Computed values

We ran r2SCAN on orthorhombic InSm3S6 (Pnnm) and found that its bulk modulus is 84 GPa.